Simulation summary

LiGaGe-type LiZnSb by DFT-HSE06 -> ΔEf -0.46 eV atom⁻¹